Within rigid-ion Morse (force field), SnSiO4 (space group P-421m) is found to have a volume of 10.1 Å³ per atom.
Within r²SCAN, Cd4SeTe3 (space group P-4m2) is found to have a mean electron effective mass of 0.09 electron masses.
Within GGA-PBE, ZrGe2SiO8 (space group P2/m) is found to have a formation energy of -2.15 eV per atom.
Within PET-OMat-S+D3(BJ) (machine-learned potential), Zr2N2ClBr (space group Pmm2) is found to have a bulk modulus of 42 GPa.
GeSb2O6 (space group R3) (using the SnSb2O6 cell parameters) was studied in HSE, where its calculated band gap equals 1.90 eV.
HfZr3Si4 (space group Pm) was studied in LDA, where its formation energy equals -0.99 eV per atom.
SnSi4C5 (space group P3m1) (uniaxially strained by +2% along [0001]) was studied in GFN1-xTB (tight binding), where its volume equals 11.8 Å³ per atom.
Within PET-OMat-S (machine-learned potential), MgAu2SiS4 (space group Pmn21) is found to have a bulk modulus of 12 GPa.
zinc silicon nitride (space group P3m1) was studied in PET-MAD-S 1.6 (machine-learned potential), where its shear modulus (Hill average) equals 104.0 GPa, its Young's modulus (Hill average) equals 262.8 GPa, its elastic constant C11 equals 337.0 GPa, its elastic constant C12 equals 123.5 GPa, its elastic constant C13 equals 84.88 GPa and its elastic constant C33 equals 405.4 GPa.
CrTaTe4 (space group P2/m) (uniaxially strained by -1% along [010]) was studied in LDA, where its net magnetic moment equals 0.42 μB per atom.
TaNbN2 (space group P-6) (ε_biax = -0.8% in the (0001) plane) was studied in PET-OMat-S (machine-learned potential), where its energy relative to the unstrained cell equals 2.937 meV/atom and its mean in-plane stress, positive in tension equals -5.119 GPa.
Y6InAlN8 (space group C2/m) was studied in GGA-PBEsol, where its volume equals 13.3 Å³ per atom.